Calculated properties

a MgBa₂(101) slab in I4/mcm (thickness t = 14.0 Å) was studied in MACE-MPA-0 (machine-learned potential), where its γ_surf equals 0.26 J/m^2.
a MgNaAs(001) slab in P4/nmm (thickness t = 14.4 Å) was studied in MACE-MPA-0 (machine-learned potential), where its γ_surf equals 0.27 J/m^2.
Hf_{Ba}× (site 2 of 2) in Pb₂HfBa₃O₉ in P4/mmm (pure-element reservoirs, 30-atom supercell) was studied in r²SCAN, where its E_form equals 4.88 eV.
Within GGA-PBE, In₂AlGaO₆ in Pm is found to have an electron band mass of 0.20 m_0.
Within GGA-PBEsol, Pb substituting for Nb in TiNbCN in P4/mmm (1 in 8) is found to have a length of lattice vector a of 3.105 Å, a unit cell dimension c of 4.363 Å, a mean dopant–neighbour distance over the 6 closest atoms of 2.266 Å and a change in average atomic volume of 2.788 %.
V_{W}× in WNb₂CN₂ in P3m1 (pure-element reservoirs, 24-atom supercell) was studied in GGA-PBE, where its E_form equals 4.91 eV.
Within HSE, Si_{Ge}× (site 5 of 7) in ordered Ge₀.₈₇₅Si₀.₁₂₅ in Pmn2₁ (cell size N_atoms = 32) is found to have a calculated largest Eg near the Fermi energy of 0.595 eV and a calculated energy separation between the highest filled and lowest empty states of 0.595 eV.
The (001) facet of low cristobalite (SiO₂) (thickness t = 8.8 Å) was studied in HSE06@PBE, where its IP equals 9.48 eV. In experiments on SiO2 (amorphous), the ionisation energy is 9.4 eV.
As substituting for P (next to 6 Hf and 3 Ru) in HfRuP in P31m (1 in 9) was studied in r²SCAN, where its length of lattice vector a equals 6.421 Å, its unit cell dimension c equals 3.775 Å, its mean dopant–neighbour distance over the 9 closest atoms equals 2.677 Å and its change in average atomic volume equals 0.911 %.
Within GGA-PBEsol, CoNi2Si6 in I4/mmm (remark: doubtful: it includes the strain energy of another functional's geometry) is found to have a formation energy from the elements of -0.49 eV atom⁻¹.
Within PBE+D3(BJ), InTlN₂ in P3m1 is found to have a calculated energy separation between the highest filled and lowest empty states of 0.000 eV.
Within r²SCAN, Pb_{Ca} in NaCl-type CaSe (substitution level 1/16) is found to have an energy of substitution of 3.44 eV.
Within RPBE, an AlGa₂P₂As(112̄0) slab in P3m1 (thickness t = 3.9 Å) is found to have a calculated smallest direct gap of 2.171 eV.
Pb substituting for Bi in NaBiTe2 in R-3m (1 in 7) was studied in PET-OMat-S (machine-learned potential), where its energy of substitution equals 0.02 eV.
Within GGA-PBEsol, θ-TaN in P6̄m2 is found to have a length of lattice vector a of 2.923 Å and a unit cell dimension c of 2.871 Å. In experiments on TaN (P-6m2), a = 2.925, c = 2.876 Å (δ, WC type, N-deficient, TaN0.80-TaN0.90).
V_{Al}× (site 2 of 2) in Al₂InBP₄ in P3m1 (cell size N_atoms = 32) was studied in r²SCAN, where its mean radial displacement of the defect's first coordination shell (positive outward) equals -0.037 Å and its maximum displacement of a host atom from its unrelaxed position equals 0.229 Å.